Simulation summary

## trigonal MgCd5S6 in P3m1
HSE06@PBE results
theoretical min. direct gap: 2.317 eV

## rhombohedral PbIn2ZrO6 in R32, at 3 GPa
GGA-PBE results
theoretical min. direct gap: 2.123 eV

## tetragonal YCd4AsO4 in P4/mmm
HSE results
theoretical min. direct gap: 0.624 eV

## rhombohedral CuGaPCl in R3m, uniaxially strained by +4.5% along [0001]
GLLB-SC results
theoretical min. direct gap: 2.382 eV